Calculations on tetragonal ZnRh3Hf4(100) surface (I4/mmm, tetragonal) (d_slab = 4.6 Å) with r2SCAN+SOC (remark: doubtful: it includes the strain energy of another functional's geometry) yield a surface formation energy of 1.62 J/m².
With r2SCAN+SOC, we obtain for the (110) surface of LaSc5Al4 (P4/mmm) (9.5 Å film) (remark: doubtful: it includes the strain energy of another functional's geometry) a surface formation energy of 1.25 J/m².
With PBEsol, we obtain for the (100) surface of LuCuCoP2 (I-4m2) (5.6 Å film) a surface formation energy of 1.71 J/m².
Calculations on tetragonal Al4PtIr3(110) surface (P4/mmm, tetragonal) (d_slab = 10.3 Å) with r2SCAN+SOC (remark: doubtful: it includes the strain energy of another functional's geometry) yield a surface formation energy of 2.13 J/m².
Calculations on rhombohedral ZnCd2BeS4(11-20) surface (R3m, rhombohedral) (d_slab = 9.6 Å) with PET-OMat-S (machine-learned potential) yield a surface formation energy of 0.19 J/m².
Calculations on tetragonal Sn2Ir2Ba(100) surface (I4/mmm, tetragonal) (d_slab = 4.4 Å) with r2SCAN (remark: doubtful: it includes the strain energy of another functional's geometry) yield a surface formation energy of 0.89 J/m².
Calculations on the (11-20) surface of La3GeS2 (P-3m1) (6.4 Å film) with LDA (remark: doubtful: it includes the strain energy of another functional's geometry) yield a surface formation energy of 1.25 J/m².
With MACE-MPA-0 (machine-learned potential), we obtain for monoclinic Ni2Pt4Fe3(100) surface (C2/m, monoclinic) (d_slab = 15.7 Å) a surface formation energy of 2.13 J/m².
With r2SCAN, we obtain for hexagonal ZrMgSe2(10-10) surface (P63/mmc, hexagonal) (d_slab = 9.6 Å) a surface formation energy of 1.07 J/m².
With PBEsol, we obtain for hexagonal Bi3Au2(0001) surface (P63/mmc, hexagonal) (d_slab = 6.7 Å) a surface formation energy of 0.54 J/m².
With SG4, we obtain for the (101) surface of Rb2NiBr4Cl2 (I4/mmm) (5.8 Å film) (remark: doubtful: it includes the strain energy of another functional's geometry) a surface formation energy of 0.06 J/m².
With r2SCAN+SOC, we obtain for monoclinic Al3Cu4Ir3(100) surface (P2/m, monoclinic) (d_slab = 16.9 Å) (remark: doubtful: it includes the strain energy of another functional's geometry) a surface formation energy of 1.94 J/m².